Computed values

SrCaGeS4 in P21/m, electrons / r2SCAN + SOC / thermoelectric power at 900 K and a carrier density of 1e+18 cm⁻³: -713 μV K⁻¹ / thermoelectric power at 900 K and a carrier density of 1e+19 cm⁻³: -515 μV K⁻¹ / thermoelectric power at 900 K and a carrier density of 1e+20 cm⁻³: -321 μV K⁻¹ / thermoelectric power at 900 K and a carrier density of 1e+21 cm⁻³: -147 μV K⁻¹
chalcopyrite AGSe, electrons in the conduction band / r2SCAN + SOC / thermoelectric power at 900 K and a carrier density of 1e+18 cm⁻³: -354 μV K⁻¹ / thermoelectric power at 900 K and a carrier density of 1e+19 cm⁻³: -178 μV K⁻¹ / thermoelectric power at 900 K and a carrier density of 1e+20 cm⁻³: -64 μV K⁻¹
ZnWO4 (zinc tungstate) in P21/c, No. 14, positive charge carriers (holes) / HSE06 + SOC / maximum S²σ/τ at 300 K: 6.4 ×10¹⁰ W/(m K² s) / maximum S²σ/τ at 600 K: 21 ×10¹⁰ W/(m K² s) / maximum S²σ/τ at 900 K: 37 ×10¹⁰ W/(m K² s)
BiP3O9 (bismuth metaphosphate) in P21/c, No. 14, positive charge carriers (holes) / r2SCAN + SOC / thermoelectric power at 600 K and a carrier density of 1e+18 cm⁻³: 694 μV K⁻¹ / thermoelectric power at 600 K and a carrier density of 1e+19 cm⁻³: 496 μV K⁻¹ / thermoelectric power at 600 K and a carrier density of 1e+20 cm⁻³: 299 μV K⁻¹ / thermoelectric power at 600 K and a carrier density of 1e+21 cm⁻³: 115 μV K⁻¹